crystal	symmetry	system	theory	remark	result
InAu₂Y₃	P4/mmm	+2% biaxial strain in the (100) plane	vdW-DF-cx	-	calculated energy gap 0.00 eV
2H-GaP	-	-0.8% uniaxial strain along [11-20]	PET-MAD-S 1.6 (machine-learned potential)	-	strain energy per atom 0.513 meV atom⁻¹; uniaxial stress (tension positive) -1.051 GPa
In₂ZnLaAg	I4mm	on the lattice of MgLaZnIn2	r²SCAN	-	mean density of states in a window of roughly ±0.2 eV centred on E_F 0.482 states/eV per atom; direction-averaged ω_p 4.937 eV; ab-plane unscreened plasma frequency 5.211 eV; unscreened plasma frequency along c 4.339 eV; mean ρ_0 × λ over crystal directions 14.38 10⁻¹⁶ Ω m²; ab-plane ρ × λ 13.13 10⁻¹⁶ Ω m²
Au₅Ta	C2/m	at 6 GPa	PET-OMAD-S (machine-learned potential)	-	wavenumber of the lowest-lying optical phonon at the Brillouin zone centre (negative if imaginary) 44.89 cm⁻¹
GaCuLa	C2/m	-	GGA-PBEsol	-	K_0 65 GPa
CdMgCs₂As₂	P4̄m2	-	GGA-PBEsol	-	average volume per atom 30.3 Å^3/atom
CdZnAt₄	P222₁	+1.8% shear strain between [010] and [001]	HSE	-	calculated minimum direct band gap 2.667 eV; strain energy per atom 0.308 meV atom⁻¹; shear stress 0.120 GPa
CdRb₂F₄	I4/mmm	+1.6% biaxial strain in the (001) plane	r²SCAN+D3(BJ)-ATM	without LO-TO splitting	maximum zone-center phonon frequency (no LO-TO splitting) 396 cm⁻¹